Simulation summary

Ba3BiO (space group P63/mmc)
functional: DFT (r2SCAN)
formation energy per atom: -1.66 eV/atom

NiIrP (space group F4̄3m, #216)
functional: DFT (r2SCAN)
formation energy per atom: -0.51 eV/atom

BaOsSi (space group P4/nmm, #129)
functional: vdW-DF3-opt2
formation energy per atom: -0.37 eV/atom

ordered Mg₀.₂Zn₀.₈S (space group P3m1, #156)
functional: hybrid DFT (HSE06)
formation energy per atom: -1.08 eV/atom

La₂BeO₄ (space group Pnma, #62)
functional: DFT (r2SCAN)
formation energy per atom: -3.47 eV/atom

Pd₂Tl (space group Pnma, #62)
functional: DFT (r2SCAN)
formation energy per atom: -0.24 eV/atom

LuMoO₄ (space group P1̄, #2)
functional: r2SCANh
formation energy per atom: -2.82 eV/atom

Hf2CoAs (space group P21/m)
functional: DFT (r2SCAN)
formation energy per atom: -0.76 eV/atom

Sr₃Al₂Si₂ (space group Immm, #71)
functional: DFT (r2SCAN)
formation energy per atom: -0.48 eV/atom

Na2UTeO7 (space group Imma)
functional: DFT (r2SCAN)
formation energy per atom: -2.23 eV/atom

SnTe₃ (space group P4/mmm, #123)
functional: r2SCAN+rVV10
formation energy per atom: -0.09 eV/atom

Dy₂CoGa₆ (space group Fm3̄m, #225)
functional: DFT (r2SCAN)
formation energy per atom: -0.57 eV/atom